HSE06@PBE gives a free-standing 2D crystal of In₂SeS (P6₃mc) (1 ML) a calculated band gap E_g of 2.47 eV.
PBE+D3(BJ) gives a vanadium-for-molybdenum substitution in MoTaS₂Se₂ (P-6m2) (1/4 substitution) a unit cell dimension a of 3.289 Å, a lattice parameter c of 12.29 Å, an average bond length at the dopant site (6 nearest neighbors) of 2.482 Å and a relative change in mean atomic volume of -0.227 %.
DFT-HSE06 gives Cu₃AgO₂(0001) (R-3m) (12.3 Å slab) a calculated smallest direct gap of 2.116 eV.
WC gives C substituting for N (next to 2 Hf and 4 Zr) in HfZrN2 (C2/m) (25% C) a DOS near E_F (about ±0.4 eV) of 0.282 states/eV per atom.
DFT (LDA) gives CuCo(10-10) (P-3m1) (6.4 Å slab) a net magnetization of 0.82 μ_B/atom.
DFT-PBE gives the (11-20) surface of CdZn3S2Se2 (P3m1) (8.0 Å film) a mean nearest-neighbour distance of 2.382 Å, a slab thickness between the outermost nuclei of 7.050 Å and a min. internuclear distance of 2.273 Å.
MACE-MPA-0 (machine-learned potential) predicts that the (100) surface of La4N2Se3 (Pnnm) (7.2 Å film) has a surface energy of 0.63 J m⁻².
DFT (LDA) predicts that ZnLi(001) (Fd-3m) (8.9 Å slab) has a surface energy of 1.06 J m⁻².
SevenNet-l3i5+D3(BJ) (machine-learned potential) predicts that Li4TaNb3O12 (R3) has a bulk elastic modulus of 112 GPa.
HSEsol predicts that a sheet of SnGeF4 (P21) (2 layers) has a VBM depth below vacuum of 7.17 eV.
LAK gives SnPbCaSrO₆ (Cm) (remark: doubtful: it includes the strain energy of another functional's geometry) an E_form of -2.24 eV/atom.
PBE+D3(BJ) gives a neutral lead antisite on the silicon site (site 4 of 4) in PbSi₄C₅ (R3m) (30-atom cell, μ_i = μ_i(pure element)) (remark: doubtful: it includes the strain energy of another functional's geometry) an energy of formation of 3.47 eV.
PBE+D3(BJ) gives Ga₂SeS (P3m1) a volume of 23.1 Å3/atom.
DFT-PBEsol gives TiSc₂SiO₇ (Cm) a calculated band gap E_g of 4.09 eV.
DFT-PBE gives a phosphorus-for-sulfur substitution (site 3 of 4) in Nb₃S₂O₂ (Pm) (doped with 25% phosphorus) a DOS near E_F (about ±0.4 eV) of 0.464 states/eV per atom.
DFT-PBEsol gives a neutral interstitial hydrogen atom in rock-salt SnSb (Fm-3m) (Sb-rich limit, 32-atom supercell) an energy of formation of 0.83 eV.
MACE-MPA-0 (machine-learned potential) predicts that a neutral missing oxygen atom (next to 2 Nb) in NbTiSr₂O₆ (P4/mmm) (30-atom cell, μ_i = μ_i(pure element)) has an energy of formation of 5.86 eV.
GLLB-SC gives PbCsIBr₂ (P4/mmm) an average electron effective mass of 0.21 mₑ.
As measured, CdSe (hexagonal, P63mc) has an electron affinity of 4.95 eV. WC predicts that wurtzite CdSe(10-10) (15.2 Å slab) has an electron affinity (EA) of 4.79 eV.
DFT-r2SCAN predicts that α-InCuSe₂(110) (8.1 Å slab) has a surface energy of 0.42 J m⁻².
MACE-MPA-0 (machine-learned potential) gives Sn₂Pd₂TaSc (R3m) a frequency of the lowest Γ-point optical mode (negative values denote imaginary frequencies) of 67.58 cm-1.
DFT-PBE gives a platinum-for-ruthenium substitution in Ru₂LaSi₂ (I4/mmm) (1/10 substitution) a unit cell dimension a of 4.223 Å, a lattice parameter c of 10.06 Å, an average bond length at the dopant site (4 nearest neighbors) of 2.462 Å and a relative change in mean atomic volume of -0.017 %.
DFT-PBE predicts that Pb substituting for Lu in A-type Lu2O3 (P-3m1) (under -1.5% of biaxial strain in the (0001) plane, 1 in 12) (remark: doubtful: it includes the strain energy of another functional's geometry) has a substitutional energy of 7.46 eV.
DFT-PBEsol predicts that the (010) surface of TaWMo (Fmm2) (9.2 Å film) has a workfunction of 4.75 eV.